DFT results

r2SCAN+rVV10 run on SiH(NMe2)3 adsorbed on bare monoclinic ZrO2(-111), coverage 0.75 × 10¹⁴ cm⁻², molecular state finished: shortest bond length between an N atom of the adsorbate and an Zr atom of the surface = 2.27 Å, shortest bond length between an Si atom of the adsorbate and an O atom of the surface = 1.70 Å, largest Si-N bond length change upon adsorption = 0.287 Å, largest C-N bond length change upon adsorption = 0.029 Å, largest Si-H bond length change upon adsorption = 0.014 Å